Calculated properties

BaSrAg2P2 (space group P-3m1, no. 164) by r2SCAN+rVV10 → F_vib(50 K) 25 meV/atom, F_vib(100 K) 19 meV/atom, F_vib(200 K) -5 meV/atom, F_vib(298 K) -40 meV/atom, F_vib(600 K) -191 meV/atom, F_vib(1000 K) -452 meV/atom
La4SbTe2Se (space group P2/m, no. 10) by r2SCAN+rVV10 → calculated band gap 0.00 eV